First-principles data

Within r²SCAN, BaCaLaSbO6 in No. 2 is found to have an electron effective mass m_e* at 5° to [1−10] of 0.62 m_0, a m_e* at 5° from the ab-plane normal of 0.75 m_0 and an effective electron mass m*_e (∥ [110]) of 0.79 m_0.
Rb3DySc2Te6 in No. 12 was studied in r2SCAN+rVV10, where its m_e*[010] equals 0.54 m_0, its effective mass m_n* for electrons 2° away from the a axis equals 0.55 m_0 and its m_e* at 2° from the ab-plane normal equals 1.0 m_0.
Within r2SCAN+rVV10, TlBeGaCl4 in No. 11 is found to have a m_e*[010] of 0.52 m_0, an effective mass m_n* for electrons 14° away from the a axis of 0.55 m_0 and a m_e* at 14° from the ab-plane normal of 0.90 m_0.
CdPuO4 in Cmmm was studied in r²SCAN, where its electron effective mass along c equals 1.2 m_0.
Within r2SCAN+rVV10, Rb2VS3 in No. 63 is found to have an electron effective mass along c of 1.4 m_0, a m_e*[010] of 5.7 m_0 and an electron effective mass along the a axis of 6.5 m_0.
KTl2F3 in Immm was studied in r²SCAN, where its electron effective mass along the a axis equals 0.38 m_0, its m_e*[010] equals 0.50 m_0 and its electron effective mass along c equals 1.1 m_0.
Within r2SCAN+rVV10, Rb2PuI2Cl4 in No. 12 is found to have a m_e* at 21° from the ab-plane normal of 8.9 m_0 and a m_e*[010] of 29 m_0.
Within r2SCAN+rVV10, C9H16O4 in No. 15 is found to have a m_e*[010] of 3.7 m_0 and an electron effective mass along c of 8.3 m_0.